Calculations on HfLi₂O₃ [No. 15] with r2SCAN (remark: has imaginary modes) yield a lowest phonon frequency ω_min (imaginary shown as negative) of -39 cm^-1, a maximum phonon frequency of 813 cm^-1 and a highest Γ-point LO phonon wavenumber of 813 cm^-1.
Calculations on SrZrO3 [Imma] with r2SCAN (remark: has imaginary modes) yield a lowest phonon frequency ω_min (imaginary shown as negative) of -69 cm^-1 and a maximum phonon frequency of 800 cm^-1.
Calculations on AgCoF5 [C2/m] with r2SCAN+U (remark: has imaginary modes) yield a lowest phonon frequency ω_min (imaginary shown as negative) of -49 cm^-1, a maximum phonon frequency of 642 cm^-1 and a highest Γ-point LO phonon wavenumber of 642 cm^-1.
With r2SCAN, we obtain for CuO₆P₂ [No. 15] (remark: has imaginary modes) a lowest phonon frequency ω_min (imaginary shown as negative) of -71 cm^-1, a maximum phonon frequency of 1337 cm^-1 and a highest Γ-point LO phonon wavenumber of 1335 cm^-1.
Calculations on BaV(BO3)2 [R-3] with r2SCAN+U (remark: has imaginary modes) yield a lowest phonon frequency ω_min (imaginary shown as negative) of -36 cm^-1, a maximum phonon frequency of 1385 cm^-1 and a highest Γ-point LO phonon wavenumber of 1376 cm^-1.
Calculations on AsNiO₆V [No. 163] with r2SCAN+U (remark: has imaginary modes) yield a lowest phonon frequency ω_min (imaginary shown as negative) of -72 cm^-1 and a maximum phonon frequency of 748 cm^-1.
Calculations on O₇Sb₂Te₂ [No. 12] with r2SCAN+rVV10 (remark: has imaginary modes) yield a lowest phonon frequency ω_min (imaginary shown as negative) of -63 cm^-1, a maximum phonon frequency of 784 cm^-1 and a highest Γ-point LO phonon wavenumber of 784 cm^-1.
Calculations on Mn₂O₉Sr₃Ta [No. 164] with r2SCAN+U (remark: has imaginary modes) yield a lowest phonon frequency ω_min (imaginary shown as negative) of -258 cm^-1 and a maximum phonon frequency of 881 cm^-1.